We ran RPBE on Si-site Mg at the coincidence heterointerface of CoSi₂(111) (Si termination) with TaN(0001) (WC prototype, N termination) (solute coverage 1 atom per 0.86 nm², 7:12 coincidence cell, 10.9° rotation, TaN strained -2.2% and -2.2%) (remark: not checked against measurements; an idealized interface, with no sites tried inside the TaN; a lower structure may exist; the clean interface may be only metastable) and found that its segregation energy from a substitutional site in bulk CoSi2 (negative if bound) (most stable site) is -1.16 eV.